Calculated properties

Q: What does r²SCAN molecular dynamics give for the recoil ejection of O from the surface of rearranged form of amorphous SiO2 with OH (12.58 eV O recoil perpendicular to and away from the surface, site 1.59 Å below the outermost atom, 2 O–Si surface bonds, cell area 1.45 nm², 0 K, one run) (remark: a learned potential made the glass)?
A: The F$_{restoring}$ on O at t = 4.5 fs is 6.50 eV/Å, the F$_{restoring}$ on O at t = 9.73 fs is 7.38 eV/Å, the F$_{restoring}$ on O at t = 15.32 fs is 4.39 eV/Å, the F$_{restoring}$ on O at t = 23.79 fs is 1.74 eV/Å, the F$_{restoring}$ on O at t = 32.79 fs is 1.17 eV/Å and the F$_{restoring}$ on O at t = 44.79 fs is 0.49 eV/Å.

Q: What does rev-vdW-DF2 give for BH2OC(CH3)(CHC(CH3)(O)) adsorbed on Ir(211) (remark: a bond is so stretched that an adsorbate may be little more than its pieces; some starts fell apart, so it may be short-lived)?
A: The adsorption-induced change in zero-point energy is -0.1 eV, the q$_{Bader}$(ads) is -0.05 e, the work-function difference between the surface with and without the adsorbate, one adsorbate per 1.09 nm² is -0.81 eV and the highest unscaled harmonic adsorbate frequency ω$_{max}$ is 3058 cm-1.

Q: What does B2GP-PLYP-D3(BJ)//ωB97X-D3(BJ) give for gaseous TiClBr (name: bromochlorotitanium) (remark: not checked against measurements; spin-contaminated)?
A: The vertical electron affinity (VEA) is 1.19 eV.

Q: What does r²SCAN+rVV10 give for a substrate-free HfO$_2$ film with a thickness of 8 cation layers, cut parallel to the (110) plane of the polar Pca21 crystal (c as the polar axis, uptake of 2 H$_2$O per surface in a 36 Å² cell) (remark: this method missed its lab check)?
A: The γ$_{surf}$ (mean of both faces, relative to the crystal and free H2O at 0 K) is 0.2 J/m^2 and the ΔE per adsorbed H$_2$O with respect to the clean film (negative when adsorption is favored) is -2.115 eV.